At the DFT-LDA level, Ta2Nb2AsBi3 in No. 5 (-1% biaxial strain in the (001) plane) shows a mean density of states in a window of roughly ±0.2 eV centred on EF of 0.269 states/eV per atom and a mean in-plane normal stress in the tension-positive convention of -3.436 GPa.